Q: What does DFT (PBEsol) give for Ta3W6Ti2Nb [Immm]?
A: The heat of formation is 0.0 eV per atom.

Q: What does r2SCAN meta-GGA give for HfIr2Cu [I4/mmm]?
A: The e-ph resistivity at room temperature (I ∥ ab) is 24.88 μΩ·cm, the e-ph resistivity at room temperature (I ∥ c) is 29.80 μΩ·cm, the electron-phonon coupling strength λ is 0.648 and the electron mean free path at room temperature is 4.491 nm.